DFT results

compound  system  functional  remark  result
gas-phase reaction SiCl(CH3)3 + SiH3OH → Si(CH3)3(OSiH3) + HCl  second reactant: a molecular model of a lone silanol, in its smallest model; surface modeled: silica  transition-state theory with Eckart tunneling on ωB97M-V//ωB97X-D3(BJ)  not checked against measurements  log10(k∞/k_coll) at 100 °C -20.2; log10(k∞/k_coll) at 200 °C -17.2; log10(k∞/k_coll) at 300 °C -15.2; log10(k∞/k_coll) at 400 °C -13.7
4-cation-layer brookite TiO₂(111) slab in vacuum  9.2 x 5.4 x 5.1 Å reference cell for hkl, uncovered surfaces  r2SCAN+rVV10  not checked against measurements  interlayer spacing between cation layers 1 and 2 (numbered from the surface, averaged over both faces) 3.443 Å; interlayer spacing between cation layers 2 and 3 (numbered from the surface, averaged over both faces) 3.477 Å